Relaxed structures from a DFT study of these cases:
- a regular C-C bond with added S near the interface of SiO2 on the polar faces of 4H-SiC (model 4)
- a regular C-C bond near the interface of SiO2 on the polar faces of 4H-SiC (model 4)

They can include metastable forms and reference structures, such as a clean host or a free molecule. Learned potentials proposed many of the starting structures, and made any amorphous part.

A periodic cell (C92H8O62SSi118, charge -2), relaxed in r2SCAN:
281
Lattice="11.0972 0 0 -0.4268 11.089 0 -0.2095 -0.4619 25.8273" pbc="T T T"
C 10.215 9.21 0.545
C 8.888 4.114 0.641
C 1.649 0.388 0.7
C 9.739 1.119 0.709
C 6.715 1.914 0.677
C 0.766 3.325 0.698
C -0.042 6.275 0.749
C 2.185 8.554 0.75
C 7.18 9.961 0.684
C 4.183 10.66 0.728
C 3.771 2.57 0.819
C 5.922 4.713 0.804
C 2.948 5.529 0.766
C 8.046 7.029 0.786
C 5.073 7.733 0.816
Si 6.317 0.148 1.256
Si 0.353 1.603 1.34
Si 8.453 2.366 1.299
Si 10.598 4.565 1.34
Si 1.681 6.783 1.301
Si 9.772 7.516 1.307
Si 0.808 9.74 1.307
Si 8.922 10.456 1.26
Si 3.352 0.837 1.373
Si 2.482 3.813 1.353
Si 7.629 5.3 1.371
Si 4.645 6.004 1.36
Si 6.772 8.235 1.383
Si 5.447 3.053 1.513
Si 3.841 8.966 1.508
C 6.347 0.126 3.186
C 0.364 1.597 3.223
C 8.472 2.345 3.203
C 2.491 3.809 3.244
C 10.604 4.553 3.226
C 1.663 6.786 3.209
C 9.768 7.522 3.209
C 0.797 9.722 3.203
C 8.913 10.458 3.174
C 3.354 0.842 3.256
C 5.478 3.056 3.34
C 7.626 5.289 3.254
C 4.654 6.015 3.255
C 6.776 8.254 3.259
C 3.81 8.983 3.336
Si 9.751 1.098 3.842
Si -0.05 6.285 3.847
Si 10.185 9.24 3.849
Si 7.201 9.985 3.845
Si 1.638 0.359 3.867
Si 6.781 1.827 3.883
Si 3.757 2.571 3.91
Si 0.785 3.322 3.869
Si 8.905 4.057 3.87
Si 5.922 4.796 3.909
Si 2.929 5.537 3.865
Si 8.062 7.022 3.872
Si 5.084 7.74 3.914
Si 2.075 8.495 3.876
Si 4.228 10.723 3.894
C 1.639 0.36 5.747
C 9.745 1.1 5.734
C 0.781 3.315 5.748
C 2.924 5.539 5.745
C -0.062 6.279 5.732
C 8.051 7.017 5.75
C 10.177 9.239 5.734
C 7.194 9.982 5.738
C 6.773 1.834 5.762
C 3.766 2.575 5.776
C 8.9 4.053 5.752
C 5.918 4.793 5.775
C 5.065 7.75 5.779
C 2.063 8.498 5.752
C 4.215 10.721 5.768
Si 8.046 0.607 6.398
Si 5.061 1.352 6.409
Si 2.058 2.086 6.395
Si 10.174 2.82 6.394
Si 7.197 3.559 6.406
Si 4.201 4.304 6.391
Si 1.212 5.044 6.373
Si 9.327 5.783 6.382
Si 6.342 6.519 6.399
Si 3.345 7.262 6.394
Si 0.354 8.004 6.387
Si 8.47 8.745 6.381
Si 5.491 9.484 6.402
Si 2.497 10.223 6.394
Si 10.599 10.962 6.378
C 11.018 -0.121 8.268
C 8.034 0.608 8.291
C 5.056 1.349 8.292
C 2.053 2.092 8.278
C 10.167 2.818 8.291
C 7.191 3.56 8.298
C 4.194 4.299 8.268
C 1.205 5.039 8.255
C 9.314 5.776 8.267
C 6.322 6.516 8.272
C 3.335 7.26 8.274
C 0.347 8.005 8.272
C 8.455 8.747 8.27
C 5.479 9.484 8.294
C 2.489 10.22 8.277
Si 1.637 0.366 8.904
Si 9.735 1.092 8.934
Si 6.759 1.84 8.938
Si 3.767 2.576 8.901
Si 0.776 3.327 8.917
Si 8.9 4.058 8.929
Si 5.897 4.791 8.907
Si 2.913 5.53 8.895
Si -0.07 6.269 8.889
Si 8.024 7.012 8.884
Si 5.043 7.751 8.91
Si 2.06 8.494 8.914
Si 10.166 9.247 8.9
Si 7.186 9.976 8.934
Si 4.192 10.715 8.932
C 8.015 7.011 10.743
C 1.637 0.374 10.772
C 9.726 1.089 10.833
C 6.76 1.842 10.832
C 3.769 2.576 10.771
C 0.774 3.333 10.81
C 8.906 4.062 10.825
C 5.892 4.783 10.785
C 2.912 5.516 10.761
C -0.061 6.269 10.754
C 5.045 7.751 10.782
C 2.072 8.492 10.783
C 10.173 9.252 10.771
C 7.187 9.981 10.828
C 4.196 10.715 10.818
Si 9.743 7.507 11.314
Si 3.343 0.867 11.419
Si 0.346 1.596 11.411
Si 5.452 3.061 11.436
Si 2.503 3.789 11.426
Si 7.595 5.287 11.402
Si 4.604 6.03 11.39
Si 1.648 6.761 11.408
Si 6.75 8.254 11.421
Si 0.799 9.729 11.411
Si 6.328 0.116 11.485
Si 8.464 2.345 11.482
Si 10.611 4.585 11.492
Si 3.776 8.98 11.479
Si 8.895 10.44 11.513
C 9.726 7.496 13.111
C 3.38 1.006 13.337
C 0.325 1.603 13.268
C 2.614 3.657 13.336
C 7.557 5.272 13.28
C 4.588 6.038 13.262
C 1.671 6.689 13.254
C 6.779 8.247 13.307
C 3.822 8.998 13.335
C 0.827 9.77 13.262
C 6.34 0.147 13.395
C 8.445 2.365 13.4
C 5.302 3.021 13.354
C 10.624 4.599 13.469
C 8.89 10.415 13.511
C 3.762 2.54 13.783
Si 8.087 7.019 13.795
Si 1.63 0.387 13.863
Si 5.807 4.797 13.878
Si 2.915 5.474 13.893
Si 5.074 7.741 13.892
Si 4.186 10.71 13.935
Si 9.743 1.095 13.976
Si 6.726 1.874 14.031
Si 0.818 3.286 13.951
Si 8.856 4.117 14.006
Si -0.044 6.484 13.964
Si 10.305 9.069 13.975
Si 7.126 9.946 14.05
Si 1.891 8.41 14.171
C 0.139 7.941 15.202
O 8.349 6.989 15.419
O 1.423 0.457 15.523
O 5.694 4.944 15.513
O 2.827 5.426 15.534
O 5.36 7.547 15.523
O 9.976 1.184 15.624
S 3.928 2.489 15.599
O 0.756 3.041 15.603
O 8.624 4.373 15.642
O 4.212 10.525 15.579
O 7.011 1.987 15.662
O 6.782 9.909 15.7
H 3.056 1.507 15.857
Si 0.375 1.549 16.152
H 0.238 8.031 16.272
Si 8.443 5.77 16.475
Si 5.623 6.259 16.481
Si 5.431 10.215 16.584
Si 2.916 5.543 17.129
Si 6.743 1.879 17.244
O 7.04 6.05 17.31
O 9.76 5.783 17.416
O 6.099 0.434 17.514
O 1.453 6.147 17.541
O 4.327 6.315 17.465
O 0.506 1.482 17.745
O 5.732 3.032 17.759
O 4.935 9.198 17.779
O 3.219 4.211 18.024
O 8.06 1.887 18.227
Si -0.025 6.244 18.213
O -0.357 7.789 18.612
Si 4.523 3.527 18.71
Si 0.244 0.916 19.223
O 10.509 10.419 19.176
Si 4.598 9.651 19.302
O 3.916 -0.264 19.426
O 3.842 2.285 19.447
O 0.069 5.267 19.534
Si -0.008 8.982 19.636
Si 8.516 1.957 19.787
O 5.341 4.413 19.815
O 1.593 9.031 19.775
O 10.142 1.817 19.854
O 5.946 10.101 20.022
O 1.618 1.006 20.078
Si 3.236 0.998 20.153
O 2.29 6.494 20.228
O 4.056 8.406 20.203
O 7.902 3.376 20.343
Si 2.555 8.047 20.624
Si 1.115 5.479 20.728
O 8.018 0.77 20.794
Si 6.451 3.899 20.886
O 8.223 9.245 20.924
O -0.513 8.542 21.117
Si 7.077 10.361 21.1
O 1.832 4.174 21.378
O 5.832 2.589 21.603
O 3.662 1.093 21.73
O 8.612 6.75 21.742
Si 9.159 8.274 21.802
O 6.6 5.115 21.936
O 0.42 6.199 22.005
O 2.169 8.226 22.207
Si 4.583 2.162 22.511
O 6.565 10.076 22.614
Si 7.535 6.11 22.778
O 3.792 3.512 22.939
Si 2.451 4.378 22.883
Si 1.403 7.037 23.02
O 2.622 5.957 23.294
O 6.659 7.378 23.381
O 9.18 8.589 23.406
Si 6.258 8.945 23.739
O 5.206 1.541 23.881
O 8.292 5.19 23.917
O 4.648 9.026 23.938
O 7.651 2.565 24.037
O 2.978 -0.349 24.128
O 1.019 1.434 24.098
O 10.124 3.227 24.085
O 1.463 3.931 24.054
O -0.012 10.064 24.066
O 0.324 7.472 24.151
Si 10.376 8.688 24.513
Si 8.666 3.725 24.587
Si 1.484 0.003 24.677
Si 0.482 2.842 24.685
Si 6.273 2.28 24.858
Si 3.472 9.62 24.867
O 7.044 9.468 25.053
O 5.741 3.839 25.208
O 2.454 8.325 25.177
H 9.532 0.666 25.437
H 2.776 5.076 25.503
H -0.258 5.797 25.482
H 7.797 6.57 25.524
H 3.626 2.119 25.553
H 4.805 7.275 25.551

A periodic cell (C92H8O62SSi118, charge -2), relaxed in r2SCAN:
281
Lattice="11.0972 0 0 -0.4268 11.089 0 -0.2095 -0.4619 25.8273" pbc="T T T"
C 10.21 9.211 0.547
C 8.882 4.119 0.636
C 1.643 0.39 0.703
C 9.734 1.121 0.71
C 6.709 1.915 0.678
C 0.76 3.327 0.701
C 7.175 9.961 0.684
C 4.178 10.662 0.727
C 3.766 2.572 0.821
C 5.917 4.714 0.804
C 2.943 5.531 0.77
C -0.048 6.277 0.752
C 8.04 7.031 0.785
C 5.067 7.734 0.819
C 2.18 8.556 0.751
Si 6.312 0.148 1.258
Si 0.347 1.605 1.344
Si 8.447 2.369 1.3
Si 10.591 4.567 1.342
Si 1.676 6.785 1.305
Si 9.765 7.517 1.31
Si 0.804 9.742 1.311
Si 8.916 10.458 1.261
Si 3.347 0.839 1.376
Si 2.477 3.815 1.357
Si 7.623 5.302 1.371
Si 4.639 6.005 1.365
Si 6.766 8.237 1.387
Si 5.441 3.055 1.517
Si 3.836 8.969 1.51
C 6.339 0.129 3.186
C 0.356 1.599 3.226
C 8.464 2.349 3.204
C 2.486 3.811 3.248
C 10.597 4.554 3.227
C 1.656 6.787 3.213
C 9.76 7.522 3.212
C 0.792 9.723 3.206
C 8.906 10.459 3.172
C 3.349 0.845 3.259
C 5.472 3.059 3.345
C 7.619 5.292 3.253
C 4.646 6.016 3.259
C 6.769 8.258 3.263
C 3.805 8.987 3.34
Si 9.739 1.099 3.842
Si -0.056 6.285 3.849
Si 10.177 9.242 3.846
Si 7.195 9.991 3.847
Si 1.633 0.363 3.869
Si 6.776 1.826 3.888
Si 3.751 2.572 3.914
Si 0.779 3.325 3.873
Si 8.897 4.061 3.868
Si 5.917 4.801 3.913
Si 2.921 5.54 3.87
Si 8.051 7.022 3.876
Si 5.078 7.74 3.92
Si 2.071 8.495 3.88
Si 4.223 10.727 3.895
C 1.636 0.364 5.749
C 9.737 1.103 5.734
C -0.069 6.283 5.735
C 10.168 9.242 5.73
C 7.185 9.983 5.742
C 6.765 1.836 5.769
C 3.762 2.579 5.782
C 0.774 3.319 5.753
C 8.89 4.058 5.752
C 5.912 4.798 5.782
C 2.92 5.539 5.754
C 8.041 7.018 5.753
C 5.058 7.754 5.787
C 2.057 8.499 5.758
C 4.21 10.727 5.773
Si 8.038 0.61 6.395
Si 5.053 1.356 6.42
Si 2.055 2.091 6.398
Si 10.165 2.823 6.389
Si 7.187 3.562 6.41
Si 4.199 4.304 6.4
Si 1.206 5.046 6.373
Si 9.32 5.788 6.382
Si 6.333 6.523 6.406
Si 3.342 7.263 6.395
Si 0.344 8.009 6.385
Si 8.462 8.748 6.378
Si 5.482 9.486 6.407
Si 2.493 10.227 6.394
Si 10.593 10.965 6.372
C 11.011 -0.12 8.258
C 8.025 0.612 8.294
C 5.048 1.348 8.315
C 2.056 2.1 8.287
C 10.156 2.824 8.282
C 7.182 3.564 8.301
C 4.194 4.299 8.283
C 1.199 5.045 8.258
C 9.307 5.784 8.269
C 6.314 6.521 8.291
C 3.331 7.258 8.28
C 0.341 8.01 8.272
C 8.448 8.754 8.265
C 5.467 9.488 8.301
C 2.485 10.226 8.281
Si 1.623 0.373 8.891
Si 9.733 1.096 8.923
Si 3.771 2.582 8.93
Si 0.764 3.327 8.909
Si 8.892 4.063 8.92
Si 5.896 4.79 8.924
Si 2.909 5.522 8.895
Si -0.08 6.275 8.887
Si 8.024 7.026 8.888
Si 5.037 7.76 8.921
Si 2.055 8.497 8.899
Si 10.153 9.252 8.892
Si 7.178 9.979 8.932
Si 4.186 10.712 8.945
Si 6.754 1.848 8.95
C 1.626 0.375 10.752
C 9.723 1.09 10.812
C 3.778 2.574 10.83
C 0.757 3.331 10.794
C 8.9 4.067 10.813
C 5.898 4.788 10.813
C 2.915 5.498 10.765
C -0.071 6.271 10.756
C 8.024 7.031 10.75
C 5.031 7.761 10.812
C 2.058 8.487 10.774
C 10.152 9.261 10.763
C 7.173 9.987 10.825
C 6.762 1.854 10.851
C 4.186 10.71 10.852
Si 9.751 7.524 11.336
Si 3.314 0.86 11.438
Si 0.331 1.592 11.388
Si 2.469 3.774 11.425
Si 7.617 5.312 11.396
Si 4.606 6.026 11.406
Si 1.646 6.743 11.375
Si 6.749 8.261 11.419
Si 0.772 9.732 11.365
Si 6.333 0.133 11.493
Si 8.484 2.345 11.48
Si 5.474 3.07 11.5
Si 10.596 4.58 11.479
Si 3.739 8.979 11.487
Si 8.869 10.459 11.51
C 0.312 1.576 13.247
C 1.701 6.673 13.211
C 9.762 7.521 13.153
C 0.787 9.728 13.205
C 3.222 0.915 13.329
C 2.434 3.646 13.316
C 7.646 5.369 13.262
C 4.601 6.023 13.285
C 6.757 8.264 13.314
C 6.311 0.174 13.401
C 8.547 2.381 13.393
C 5.697 3.156 13.433
C 10.59 4.62 13.444
C 3.728 8.995 13.43
C 8.858 10.433 13.476
Si 1.546 0.307 13.844
Si 8.125 7.076 13.805
Si 0.693 3.294 13.924
Si 5.968 4.927 13.881
Si 2.92 5.418 13.884
Si 5.058 7.743 13.926
Si 9.758 1.081 13.955
Si 6.898 1.865 14.029
C 3.11 2.357 13.988
Si 8.868 4.16 14.005
Si 0.003 6.474 13.975
Si 1.89 8.399 13.989
Si 10.319 9.084 14.016
Si 7.109 9.967 14.036
Si 4.139 10.776 13.984
S 4.58 2.77 14.803
H 2.533 2.197 14.899
C 0.392 7.973 15.187
O 8.391 7.051 15.434
O 1.411 0.428 15.507
O 5.89 5.099 15.512
O 2.852 5.417 15.521
O 9.973 1.136 15.609
O 0.698 3.025 15.583
O 8.631 4.426 15.643
O 5.317 7.616 15.566
O 4.189 10.605 15.628
O 7.168 1.921 15.667
O 6.76 9.905 15.683
Si 0.362 1.516 16.141
H 0.37 8.04 16.265
Si 8.469 5.824 16.487
Si 5.678 6.345 16.526
Si 5.432 10.217 16.592
Si 2.961 5.512 17.112
Si 6.828 1.839 17.234
O 9.808 5.808 17.399
O 7.096 6.166 17.368
O 6.181 0.404 17.535
O 4.358 6.294 17.482
O 5.729 2.964 17.611
O 1.508 6.103 17.564
O 0.494 1.473 17.735
O 4.927 9.193 17.779
O 3.287 4.114 17.879
Si 0.021 6.241 18.215
O 8.101 1.907 18.256
Si 4.579 3.465 18.623
O -0.286 7.797 18.586
Si 0.266 0.91 19.22
O -0.562 10.413 19.182
Si 4.617 9.637 19.313
O 3.944 -0.275 19.434
O 3.891 2.267 19.419
O 0.08 5.276 19.544
Si 0.022 8.978 19.638
O 5.419 4.361 19.704
Si 8.552 1.958 19.819
O 1.621 9.042 19.802
O 10.175 1.806 19.88
O 5.978 10.079 20.012
O 1.65 1.015 20.052
Si 3.265 0.998 20.142
O 2.3 6.496 20.243
O 4.077 8.396 20.22
O 7.946 3.377 20.373
Si 2.574 8.046 20.648
Si 1.122 5.484 20.746
O 8.027 0.768 20.804
Si 6.472 3.898 20.855
O 8.251 9.254 20.929
O -0.501 8.51 21.102
Si 7.093 10.355 21.104
O 1.841 4.175 21.384
O 5.836 2.605 21.583
O 3.675 1.107 21.719
O 8.607 6.746 21.73
Si 9.171 8.262 21.8
O 6.579 5.137 21.884
O 0.43 6.197 22.024
O 2.182 8.222 22.227
Si 4.597 2.172 22.504
O 6.566 10.07 22.61
Si 7.518 6.109 22.756
O 3.808 3.521 22.934
Si 2.46 4.375 22.891
Si 1.413 7.035 23.043
O 2.63 5.951 23.309
O 6.647 7.377 23.364
O 9.189 8.574 23.403
Si 6.251 8.942 23.737
O 5.215 1.543 23.869
O 8.263 5.181 23.894
O 4.642 9.032 23.934
O 7.653 2.558 24.038
O 2.972 -0.341 24.129
O 0.994 1.428 24.099
O 10.124 3.249 24.082
O 1.476 3.914 24.058
O -0.01 10.055 24.065
O 0.326 7.465 24.164
Si 10.376 8.682 24.52
Si 8.659 3.729 24.583
Si 1.476 0.003 24.681
Si 0.476 2.842 24.688
Si 6.273 2.279 24.86
Si 3.467 9.625 24.867
O 7.041 9.457 25.051
O 5.738 3.838 25.207
O 2.451 8.327 25.176
H 9.528 0.67 25.438
H 2.771 5.079 25.507
H -0.264 5.798 25.485
H 7.79 6.574 25.523
H 3.622 2.122 25.554
H 4.799 7.276 25.554

A periodic cell (C92H8O62SSi118), relaxed in r2SCAN:
281
Lattice="11.0972 0 0 -0.4268 11.089 0 -0.2095 -0.4619 25.8273" pbc="T T T"
C 8.885 4.115 0.638
C 10.211 9.211 0.557
C 1.646 0.387 0.707
C 9.738 1.116 0.716
C 6.71 1.909 0.678
C 0.762 3.323 0.709
C 7.176 9.954 0.688
C 4.18 10.659 0.738
C 3.769 2.567 0.826
C 5.922 4.707 0.806
C 2.948 5.526 0.777
C -0.043 6.272 0.759
C 8.047 7.024 0.786
C 5.072 7.728 0.823
C 2.183 8.554 0.762
Si 6.315 0.144 1.253
Si 0.352 1.601 1.342
Si 8.45 2.365 1.291
Si 10.594 4.562 1.339
Si 1.681 6.781 1.303
Si 9.77 7.514 1.306
Si 0.805 9.741 1.308
Si 8.919 10.453 1.26
Si 3.35 0.835 1.374
Si 2.48 3.81 1.354
Si 7.628 5.296 1.368
Si 4.646 5.998 1.361
Si 6.772 8.229 1.382
Si 5.446 3.048 1.512
Si 3.843 8.964 1.511
C 6.353 0.121 3.193
C 0.367 1.592 3.232
C 8.472 2.341 3.208
C 10.606 4.549 3.234
C 1.667 6.783 3.219
C 9.768 7.517 3.215
C 0.8 9.719 3.213
C 8.915 10.455 3.182
C 3.359 0.84 3.265
C 5.48 3.051 3.347
C 2.494 3.805 3.255
C 7.627 5.285 3.26
C 4.659 6.009 3.263
C 6.779 8.248 3.264
C 3.814 8.979 3.346
Si 9.754 1.097 3.838
Si -0.049 6.283 3.845
Si 10.188 9.232 3.846
Si 7.206 9.977 3.844
Si 1.647 0.357 3.866
Si 6.782 1.824 3.884
Si 3.763 2.566 3.912
Si 0.787 3.317 3.869
Si 8.907 4.053 3.87
Si 5.928 4.79 3.909
Si 2.936 5.534 3.865
Si 8.065 7.016 3.87
Si 5.089 7.734 3.912
Si 2.08 8.491 3.881
Si 4.234 10.72 3.894
C 9.758 1.096 5.739
C -0.053 6.275 5.738
C 10.189 9.236 5.739
C 7.206 9.975 5.743
C 1.652 0.361 5.756
C 6.783 1.827 5.775
C 3.78 2.57 5.788
C 0.792 3.312 5.757
C 8.91 4.046 5.758
C 5.928 4.788 5.785
C 2.935 5.533 5.754
C 8.06 7.01 5.757
C 5.079 7.744 5.785
C 2.078 8.495 5.762
C 4.23 10.718 5.777
Si 8.062 0.599 6.399
Si 5.073 1.346 6.422
Si 2.073 2.089 6.405
Si 10.187 2.816 6.396
Si 7.209 3.553 6.407
Si 4.213 4.297 6.4
Si 1.224 5.04 6.377
Si 9.338 5.774 6.38
Si 6.353 6.512 6.406
Si 3.362 7.257 6.393
Si 0.369 8.001 6.38
Si 8.483 8.74 6.378
Si 5.506 9.477 6.402
Si 2.514 10.222 6.39
Si 10.614 10.96 6.38
C -0.048 -0.123 8.275
C 8.064 0.597 8.296
C 5.074 1.343 8.325
C 2.079 2.101 8.299
C 10.19 2.815 8.302
C 7.21 3.551 8.304
C 4.215 4.292 8.287
C 1.224 5.04 8.263
C 9.332 5.771 8.27
C 6.342 6.508 8.29
C 3.361 7.255 8.281
C 0.37 8.003 8.272
C 8.483 8.736 8.273
C 5.508 9.473 8.3
C 2.519 10.226 8.281
Si 1.666 0.374 8.9
Si 9.765 1.087 8.934
Si 6.792 1.826 8.938
Si 3.787 2.581 8.942
Si 0.795 3.333 8.931
Si 8.917 4.052 8.928
Si 5.92 4.779 8.914
Si 2.931 5.521 8.896
Si -0.057 6.266 8.88
Si 8.048 7.004 8.887
Si 5.066 7.747 8.916
Si 2.085 8.498 8.889
Si 10.19 9.245 8.89
Si 7.217 9.965 8.929
Si 4.226 10.696 8.937
C -0.058 6.272 10.748
C 1.679 0.391 10.774
C 9.768 1.08 10.839
C 6.804 1.818 10.832
C 0.789 3.348 10.831
C 8.914 4.057 10.83
C 5.91 4.767 10.799
C 2.927 5.51 10.764
C 8.039 7 10.755
C 5.064 7.739 10.807
C 2.083 8.502 10.762
C 10.198 9.252 10.768
C 7.223 9.96 10.83
C 4.235 10.681 10.839
C 3.791 2.577 10.856
Si 1.654 6.766 11.348
Si 9.759 7.513 11.324
Si 3.393 0.842 11.444
Si 0.383 1.609 11.421
Si 5.513 3.035 11.445
Si 7.605 5.279 11.42
Si 4.618 6.004 11.405
Si 6.78 8.233 11.425
Si 0.818 9.759 11.373
Si 6.375 0.092 11.48
Si 8.513 2.332 11.481
Si 2.496 3.813 11.501
Si 10.603 4.596 11.488
Si 3.769 8.944 11.471
Si 8.925 10.433 11.504
C 9.734 7.532 13.137
C 1.643 6.803 13.172
C 0.839 9.838 13.223
C 3.469 0.771 13.348
C 0.384 1.624 13.279
C 7.538 5.274 13.302
C 4.579 5.974 13.274
C 6.779 8.216 13.316
C 6.391 0.075 13.391
C 8.568 2.338 13.403
C 5.603 2.955 13.351
C 2.314 3.938 13.39
C 3.755 8.875 13.432
C 10.536 4.67 13.471
C 8.93 10.397 13.52
Si 8.101 7.003 13.818
Si 1.685 0.434 13.904
Si 5.81 4.761 13.94
Si 2.858 5.608 13.91
Si -0.024 6.515 13.926
Si 5.1 7.646 13.928
Si 1.879 8.459 13.943
Si 10.342 9.113 13.939
Si 9.827 1.065 13.991
Si 6.918 1.786 14.018
Si 0.663 3.363 13.966
Si 8.827 4.13 14.022
Si 4.253 10.573 13.973
Si 7.171 9.893 14.067
S 4.235 2.202 14.293
C 3.185 3.417 14.514
C 0.357 8.037 15.165
O 8.443 6.972 15.429
O 1.551 0.576 15.546
H 2.751 3.35 15.497
O 2.754 5.83 15.535
O 5.393 7.5 15.55
O 10.05 1.077 15.633
O 7.069 1.879 15.645
O 0.596 3.1 15.615
O 5.701 4.917 15.568
O 4.272 10.476 15.611
O 8.595 4.349 15.656
O 6.825 9.824 15.704
Si 0.409 1.573 16.184
H 0.339 8.086 16.247
Si 8.475 5.749 16.498
Si 5.644 6.228 16.542
Si 5.492 10.131 16.624
Si 2.919 5.62 17.13
Si 6.757 1.81 17.227
O 7.08 6.049 17.329
O 9.816 5.751 17.39
O 6.23 0.331 17.537
O 5.56 2.845 17.536
O 4.353 6.319 17.529
O 1.468 6.156 17.634
O 0.528 1.502 17.77
O 3.238 4.151 17.765
O 4.936 9.146 17.808
O 8.025 1.969 18.236
Si -0.028 6.242 18.267
Si 4.478 3.447 18.57
O -0.387 7.793 18.598
Si 0.231 0.906 19.237
O 10.487 10.414 19.153
Si 4.585 9.636 19.329
O 3.928 -0.248 19.407
O 3.723 2.316 19.401
O 5.389 4.323 19.616
O 0.024 5.276 19.586
Si -0.031 8.983 19.635
O 10.124 1.812 19.847
Si 8.503 1.978 19.8
O 1.573 9.025 19.77
O 5.934 10.072 20.047
O 1.593 0.963 20.107
Si 3.212 0.999 20.142
O 4.021 8.404 20.227
O 2.252 6.492 20.27
O 7.914 3.4 20.359
Si 2.519 8.05 20.649
O 7.98 0.783 20.779
Si 6.428 3.914 20.808
Si 1.075 5.481 20.781
O 8.23 9.272 20.94
O 10.571 8.525 21.11
Si 7.067 10.369 21.114
O 1.799 4.173 21.412
O 5.797 2.626 21.55
O 3.662 1.111 21.708
O 8.583 6.754 21.722
O 6.532 5.164 21.828
Si 9.145 8.27 21.805
O 0.387 6.2 22.058
O 2.134 8.239 22.229
Si 4.578 2.183 22.49
O 6.563 10.089 22.631
Si 7.482 6.106 22.728
O 3.793 3.529 22.938
Si 2.446 4.385 22.904
Si 1.388 7.042 23.052
O 2.612 5.965 23.313
O 6.632 7.378 23.361
O 9.176 8.568 23.413
Si 6.249 8.943 23.738
O 5.209 1.553 23.854
O 8.219 5.164 23.869
O 4.641 9.031 23.948
O 7.658 2.541 24.043
O 2.97 -0.345 24.138
O 0.996 1.434 24.106
O 10.125 3.263 24.087
O 1.483 3.927 24.092
O -0.026 10.065 24.076
O 0.325 7.475 24.195
Si 10.365 8.687 24.521
Si 8.651 3.729 24.569
Si 1.472 0.005 24.678
Si 0.475 2.848 24.69
Si 6.27 2.272 24.849
Si 3.466 9.624 24.872
O 7.044 9.445 25.062
O 5.741 3.831 25.213
O 2.455 8.325 25.198
H 9.537 0.661 25.443
H 2.775 5.073 25.515
H -0.255 5.793 25.492
H 7.797 6.563 25.522
H 3.624 2.117 25.559
H 4.804 7.272 25.558
